At the r2SCAN-D4//ωB97X-D3(BJ) level, gaseous Mo(CO)(NH3)⁻ (quartet, anion of: ammine(carbonyl)molybdenum) (remark: the doublet is spin-contaminated, so the true gap may differ much) shows a doublet–quartet electronic energy gap (E_D − E_Q) of 0.34 eV.
At the B2GP-PLYP-D3(BJ)//ωB97X-D3(BJ) level, gaseous RuF3 (name: ruthenium trifluoride) shows a doublet–quartet electronic energy gap (E_D − E_Q) of 0.46 eV.
At the ωB97M-V//ωB97X-D3(BJ) level, gaseous RhO(OH)⁻ (quartet, anion of: hydroxooxorhodium) (remark: the doublet is spin-contaminated, so the true gap may differ much) shows a doublet–quartet electronic energy gap (E_D − E_Q) of 0.31 eV.
According to PBE0-D3(BJ)//ωB97X-D3(BJ), gaseous Co(SiH3)⁺ (quartet, cation of: (silyl)cobalt) (remark: the doublet is spin-contaminated, so the true gap may differ much) has a doublet–quartet electronic energy gap (E_D − E_Q) of 0.40 eV.